Computed values

Calculations on GeF2 (germanium(II) fluoride) (P2_12_12_1) with r2SCAN meta-GGA (remark: without LO-TO splitting) yield a maximum zone-center phonon frequency (no LO-TO splitting) of 537 cm-1.